SiH$_2$CH$_2$CHCH$_2$* on Si-terminated PtSi(011) (setting with b < a < c) by r2SCAN+rVV10//rev-vdW-DF2 (remark: the same calculation in rev-vdW-DF2 missed its lab check) -> energy of formation from CH$_4$(g), SiH$_4$(g) and H$_2$(g) 1.06 eV
molecule of O$_2$ occupying an interstice in an amorphous oxide of In and Ga in the atomic ratio 1:1, site beside a cavity, triplet O$_2$ when q = 0, no metal–O bond at either end, n-type limit with E$_F$ at the CBM, vs. O$_2$ gas by HSE06 (relaxed in HSE06) (remark: a learned potential made the glass; not checked against measurements, and a related check on crystals missed; without dispersion; one site in one model) -> E^f (q = 0) 0.80 eV, E^f (q = -1) 0.26 eV, E^f (q = -2) -0.17 eV
RuO(Me-amd)(ads) on Ru(10$\bar{1}$1), Me-amd: N,N'-dimethylacetamidinate by RPBE//rev-vdW-DF2 (remark: the same calculation in rev-vdW-DF2 missed its lab check) -> ΔE$_f$ (vs. Ru(s), CH$_4$(g), NH$_3$(g), H$_2$O(g), H$_2$(g)) 5.41 eV
adsorbed CCCHCCO on Cu(111) by optB88-vdW//rev-vdW-DF2 (remark: the same calculation in rev-vdW-DF2 missed its lab check) -> energy of formation from CH$_4$(g), H$_2$O(g) and H$_2$(g) 9.13 eV
fluorine interstitial (F_i) in amorphous InGaZnO$_4$, site of a twofold-coordinated fluoride anion at charge -1, F–In distances of 2.21 and 2.32 Å, Fermi energy at the conduction band edge, with respect to ½F$_2$ by DFT-r2SCAN (remark: a learned potential made the glass; not checked against measurements; one site in one model) -> E^f (q = -1) -3.03 eV
a Ga vacancy near the interface of Al2O3 on GaN(0001), 3.4 Å into the GaN from interface 1, the Ga face, (0001), of GaN against Al2O3, at a site bonded to 4 N, Fermi level at the VBM of GaN, against α-Ga by HISS (remark: one site in one model; the defect moves or rebonds away from this site; includes a wider rearrangement of the stack; a hybrid's energy for a metal is a doubtful reference; not checked against measurements) -> defect formation energy E$_f$ for q = +1 6.56 eV
CCH$_2$CH$_2$CHCHCH$_2$CH$_2$CH ring adsorbed on Ir(111) by rev-vdW-DF2 (remark: this method missed its lab check) -> reaction energy of formation from gaseous CH$_4$ and gaseous H$_2$ 6.19 eV
chlorine interstitial (Cl_i) in amorphous Ga-Zn oxide with Ga:Zn = 2:1, at a site where it rests at charge -1 as a chloride ion, with Cl bonded to Ga at 2.36 Å, Fermi level at the conduction band minimum, against ½Cl2 by HISS (remark: a learned potential made the glass; not checked against measurements; one site in one model) -> E^f (q = -1) -2.14 eV
atomic Ni adsorbed on Al/Ni-terminated NiAl(110) by rev-vdW-DF2 (remark: this method missed its lab check) -> formation energy relative to the Ni bulk phase 0.96 eV
Co(iPr-dad) adsorbed on Si-terminated CoSi2(111), iPr-dad: 1,4-diisopropyl-1,4-diazabutadiene by RPBE//rev-vdW-DF2 (remark: the same calculation in rev-vdW-DF2 missed its lab check) -> formation energy relative to Co(s), CH$_4$(g), NH$_3$(g) and H$_2$(g) 8.68 eV
CH on Mo(110) with 10.7 preadsorbed O atoms per nm², lateral cell area: 1.12 nm² by optB88-vdW//rev-vdW-DF2 (remark: the same calculation in rev-vdW-DF2 missed its lab check on clean surfaces; the layer has a lower arrangement that the search missed) -> reaction energy of formation from gaseous CH$_4$ and gaseous H$_2$ 0.69 eV, shift in adsorption energy vs. the clean surface (positive if weaker) 0.48 eV
missing O atom near the interface of amorphous SiO$_2$ with amorphous InGaZnO$_4$, 3.1 Å from interface 2 in a-InGaZnO$_4$, coordinated by 1 Ga, 1 In and 1 Zn, E$_F$ at the a-InGaZnO$_4$ VBM, chemical potential referenced to O$_2$ molecules by DFT-HSE06 (remark: one site in one model; not converged with the cell's size; a lower structure may be missing; not checked against measurements) -> defect formation energy E$_f$ for q = +2 -1.26 eV
Ti(NH)Br$_2$ on the mixed nitrogen/titanium-terminated TiN (100) surface by rev-vdW-DF2 (remark: this method missed its lab check) -> formation energy relative to Ti(s), HBr(g), NH$_3$(g) and H$_2$(g) -5.20 eV
missing O atom near the interface of amorphous Al$_2$O$_3$ with amorphous In$_3$GaZn$_2$O$_8$, at a depth of 3.3 Å in amorphous Al$_2$O$_3$ from interface 1, 4-fold coordinated by Al, E$_F$ = E$_{VBM}$ of a-In$_3$GaZn$_2$O$_8$, relative to molecular O$_2$ by DFT-r2SCAN (remark: one site in one model; not checked against measurements) -> defect formation energy E$_f$ for q = 0 7.06 eV
Ni(111) surface with adsorbed Ni(CH$_3$NC(CH$_3$)NCH$_2$) by r2SCAN+rVV10//rev-vdW-DF2 (remark: the same calculation in rev-vdW-DF2 missed its lab check) -> formation energy relative to Ni(s), CH$_4$(g), NH$_3$(g) and H$_2$(g) 5.02 eV
F on O's site in amorphous In-Ga-Zn oxide (In:Ga:Zn = 4:1:1), at an O site originally bonded to Ga at 2.00 Å, Zn at 2.07 Å, In at 2.27 Å, In at 2.30 Å, Fermi level at the conduction band minimum, against ½F2 and ½O2 by DFT-r2SCAN (remark: a learned potential made the glass; not checked against measurements; one site in one model) -> E^f (q = +1) -1.86 eV